Calculated properties

Q: What does TASK on r²SCAN+rVV10 geometries give for a shorted capacitor of wurtzite Al0.67Sc0.33N (0001) between Ti-ended TiN(111) electrodes (8 cation planes thick, ordered alloy with zigzag chains of the rarer cation, rock-salt TiN strained to fit the film, abrupt single-domain model, with 1/3 H added for each outermost cation at its top interface, polarized away from the top interface) (remark: the same calculation in HSE06 missed its lab check; the electrode is strained by up to 5.6%)?
A: The electron SBH at the interface on the tail side of the polarization vector is 1.02 eV, the electron SBH at the interface on the head side of the polarization vector is 2.13 eV, the hole injection barrier at the electrode from which the polarization points away is 3.05 eV and the Schottky barrier for holes ΦBp (P toward the contact) is 1.94 eV.

Q: What does RPBE on r²SCAN+rVV10 geometries give for a shorted capacitor of polar (Pca21) Hf0.5Zr0.5O2 (001) on Ti-ended TiN(111) and under Pd(111) (8 cation planes thick, ordered alloy, rock-salt TiN and fcc Pd strained to fit the film, abrupt single-domain model, polarization counted from cubic fluorite, polarized away from the top interface) (remark: the same calculation in HSE06 missed its lab check; the top electrode is strained by up to 5.4%; the film became distorted at an interface)?
A: The electron SBH at the interface on the tail side of the polarization vector is 1.92 eV, the electron SBH at the interface on the head side of the polarization vector is 0.36 eV, the hole injection barrier at the electrode from which the polarization points away is 2.17 eV and the Schottky barrier for holes ΦBp (P toward the contact) is 3.73 eV.

Task: estimate the PBEsol on r²SCAN+rVV10 geometries result for a short-circuited Mo(110)/wurtzite Al0.67Sc0.33N(0001)/Mo(110) capacitor (8 cation planes thick, ordered alloy with zigzag chains of the rarer cation, bcc Mo strained to fit the film, abrupt single-domain model, with Hf in place of all the outermost cations at its top interface, polarized toward the top interface) (remark: the same calculation in HSE06 missed its lab check).
Answer: electron SBH at the interface on the tail side of the polarization vector 0.66 eV, electron SBH at the interface on the head side of the polarization vector 0.76 eV, hole injection barrier at the electrode from which the polarization points away 2.08 eV and Schottky barrier for holes ΦBp (P toward the contact) 1.98 eV